DFT results

According to r²SCAN, the (10-13) surface of Re2C [P63/mmc] has a specific surface energy of 3.96 J/m².